Calculated properties

Li2MgZnSb2 (space group P-4m2, No. 115)
functional: HSE06 hybrid DFT
calculated least direct gap: 1.54 eV

LiScZrO4 (space group Imma, No. 74)
functional: HSE06 hybrid DFT
calculated least direct gap: 5.20 eV

Li3SbSe4 (space group P-42m, No. 111)
functional: HSE06 hybrid DFT
calculated least direct gap: 1.84 eV
density: 3.53 g/cm³
energy above competing phases: 84 meV/atom

Pb2VF6 (space group Fm-3m, No. 225)
functional: HSE06 hybrid DFT
calculated least direct gap: 0.08 eV

ZrSi2S6 (space group C222, No. 21)
functional: HSE06 hybrid DFT
calculated least direct gap: 3.07 eV

Cs2Sr2(O2)3 (space group P6_3/m, No. 176)
functional: HSE06 hybrid DFT
calculated least direct gap: 3.71 eV

NaYGeO4 (space group Cmcm)
functional: DFT (PBE)
calculated least direct gap: 3.26 eV

Mn(TeO3)2 (space group P2_1/c, No. 14)
functional: DFT (PBE)
calculated least direct gap: 1.73 eV